| formula | space group | system | theory | result |
|---|---|---|---|---|
| boron nitride (BN) | F-43m, No. 216 | primary knock-on boron atom, [-1 -0.72 0.65] recoil in a 184-atom cell at 0 K, 4-fold N coordination, launched 11° from the vector to a bonded neighbour, initial line of flight passing 0.3 Å from the N atom 1.5 Å ahead | r²SCAN molecular dynamics | peak displacement of the struck atom (11.9 eV recoil) 0.62 Å; peak displacement of the struck atom (17.2 eV recoil) 0.71 Å; peak displacement of the struck atom (24.8 eV recoil) 0.79 Å; peak displacement of the struck atom (29.7 eV recoil) 0.84 Å; peak displacement of the struck atom (32.6 eV recoil) 0.90 Å; peak displacement of the struck atom (35.7 eV recoil) 0.98 Å |
| SiC | P63mc | recoiling C atom, 4H polytype, on one of the polytype's inequivalent sites, bonded to 4 Si, 192-atom cell at 0 K, kicked about 3° off [000-1], 3° from pointing at a bonded neighbour, on a line that passes 0.1 Å from the Si atom 1.9 Å ahead | r²SCAN molecular dynamics | peak displacement of the struck atom (11.9 eV recoil) 1.08 Å; peak displacement of the struck atom (14.3 eV recoil) 1.19 Å; peak displacement of the struck atom (17.2 eV recoil) 1.29 Å; peak displacement of the struck atom (20.6 eV recoil) 1.37 Å; peak displacement of the struck atom (24.8 eV recoil) 1.45 Å; peak displacement of the struck atom (29.7 eV recoil) 1.52 Å |